antimony substituting for a threefold-coordinated silicon atom bonded to three nitrogen atoms close to the interface of SiO2 on Si3N4, a-Si3N4 side of interface 1, d = 6.8 Å by r2SCAN (remark: one site in one model; a metastable level in HSE06; the same calculation in HSE06 missed its lab check) → Fermi level above the amorphous Si3N4 VBM at which charge states 0 and -1 have equal formation energy 2.32 eV